Within M06-SX, triclinic C14H22CuN4 in #2 (under 0.5 GPa pressure) (remark: doubtful) is found to have a harmonic mean of the directional hole effective masses of 7.057 m_e.
H4PbAsCl3 in R3 was studied in SCAN+rVV10, where its harmonic mean of the directional hole effective masses equals 0.218 m_e.